Calculated properties

the gas-phase ion-pair formation e⁻ + PtBr2(CO) → PtBr(CO)⁺ + Br⁻ + e⁻; CCSD(T)//ωB97X-D3(BJ) (remark: not checked against measurements); thermochemical threshold Eth(0 K) 8.43 eV
the gas-phase dissociation SiH3(NHtBu) → SiH3 + NHtBu; PBE0-D3(BJ)//ωB97X-D3(BJ) (remark: not checked against measurements); 0 K bond dissociation energy 3.91 eV
a-SiO₂ with a surface OH coverage of 4.1 per nm², reaction O-H* + Ru(EtCp)2 → O-Ru(EtCp)* + EtCpH (Ru(EtCp)2 = bis(ethylcyclopentadienyl)ruthenium) at a full inhibitor layer of butyl(dimethylamino)dimethylsilane (bound by SiMe2(nBu)(NMe2) + H* → SiC6H15* + C2H7N; 2.1 per nm²), less one molecule per cell,, 1.45 nm² supercell, gas pressure 10 Pa; transition-state theory on optB88-vdW//r²SCAN+rVV10 (remark: not checked against measurements; an unconfirmed saddle; one patch of a glass that a learned potential made; the separated products may be too high; the slab has a lower form; with estimated vibrations); log10 of the net rate per site in s⁻¹ at 150 °C, ignoring competing reactions -17.2; log10 of the net rate per site in s⁻¹ at 250 °C, ignoring competing reactions -13.0; log10 of the net rate per site in s⁻¹ at 350 °C, ignoring competing reactions -10.7
(100) face of bare copper, ordered monolayer of the carboxylic acid C7H6O2 (R-COOH → RCOO* + ½ H2, R = phenyl), 3.94 molecules/nm², 2 per cell; r²SCAN+rVV10 on rev-vdW-DF2 geometries (remark: this kind of calculation missed its lab check; such changes were mostly too negative); Φ_coated − Φ_uncoated -1.15 eV
C14 CaMg₂, r2SCAN-relaxed structure; HSE06 + Boltzmann transport with a constant relaxation time (remark: the same calculation in r2SCAN missed its lab check on Hall coefficients for a constant mean free path); normal Hall coefficient at 295 K (low field along a, negative for n-type conduction) 3.05 ×10⁻¹⁰ m³/C; ordinary weak-field Hall coefficient at 295 K with the field along the c axis (negative for electron-like carriers) 1.75 ×10⁻¹⁰ m³/C; ordinary Hall coefficient R0 in the weak-field limit at 295 K, averaged over directions (negative for electron-like carriers) 2.62 ×10⁻¹⁰ m³/C
parallel-stacked bilayer SnS₂ (AbC AbC), sites labeled bottom to top, uppercase for anions and lowercase for cations; HSE06 on r²SCAN+rVV10 geometries (remark: not checked against measurements); computed E_gap 2.4 eV
InSb in F-43m, Sn on Sb's site at the intrinsic stacking fault on (111), charge -1, relative to its site in the bulk on the polar fault's lower-energy side; PBEsol on rescaled r²SCAN geometries (VASP) (remark: not checked against measurements; uncertain by about 0.005 eV from the potential step across the fault); site energy E_site in hexagonal (ABA) stacking at a distance of 0.5 Å from the central plane of the fault in the anion-face direction 0.020 eV; E_site at d = 3.3 Å from the fault center (cation-face side, hexagonal layer) 0.007 eV; relative defect energy ΔE at a cubic (k) site 4.3 Å from the fault mid-plane towards the anion-polar face 0.003 eV
Be + Sn system (two neutral atoms in free space), lowest electronic state found, relative to the separated-atom limit; scalar-relativistic r²SCAN (remark: not checked against measurements); two-body interaction energy at 1.5 Å separation 6.005 eV; two-body interaction energy at 1.6 Å separation 3.539 eV; two-body interaction energy at 1.8 Å separation 0.508 eV; two-body interaction energy at 2 Å separation -0.904 eV; two-body interaction energy at 2.2 Å separation -1.425 eV